{"formula": "niobium molybdenum arsenide (NbMoAs2)", "sg": "P3m1, trigonal", "xc": "DFT-LDA", "volume [Å³/atom]": 16.3}
{"formula": "VMoP2", "sg": "Pmm2", "case": "3 + 3 superlattice", "xc": "r2SCAN meta-GGA", "volume [Å³/atom]": 13.8}
{"formula": "tricobalt nitride (Co3N)", "sg": "P-6m2, hexagonal", "xc": "r2SCAN meta-GGA", "volume [Å³/atom]": 9.3}
{"formula": "scandium titanium aluminum oxide (Sc2TiAlO)", "sg": "P4/mmm, tetragonal", "xc": "TM", "volume [Å³/atom]": 15.7}
{"formula": "InAu2AsS4", "sg": "P1, triclinic", "case": "P = 6 GPa", "xc": "DFT-LDA", "volume [Å³/atom]": 18.8}
{"formula": "intermetallic LaTiPd2Zn", "sg": "I-4m2, tetragonal", "xc": "OFR2", "volume [Å³/atom]": 19.3}
{"formula": "intermetallic ScTi5", "sg": "P-62m, hexagonal", "xc": "r2SCAN meta-GGA", "volume [Å³/atom]": 18.3}
{"formula": "Sc2CF2", "sg": "R-3m, rhombohedral", "case": "(0001) plane strained biaxially by +0.75%", "xc": "HSE06+D3", "volume [Å³/atom]": 13.4}
{"formula": "intermetallic NbIrSn", "sg": "F-43m, cubic", "case": "(001) plane strained biaxially by -0.8%", "xc": "MACE-MPA-0 (machine-learned potential)", "volume [Å³/atom]": 20.3}
{"formula": "intermetallic AgZnGaAl2", "sg": "I4mm, tetragonal", "xc": "r2SCAN meta-GGA", "volume [Å³/atom]": 18.4}
{"formula": "WPt2Ni2", "sg": "C2/m", "xc": "mBEEF", "volume [Å³/atom]": 13.0}
{"formula": "Re3S5Te", "sg": "Cm", "xc": "rev-vdW-DF2", "volume [Å³/atom]": 19.0}